RhCu (11-20) surface (space group P-6m2), 6.7 Å thick by DFT (PBE) => electron work function 4.61 eV
TiGeSi (001) surface (space group C2/c), 6.5 Å thick by RPBE => electron work function 3.81 eV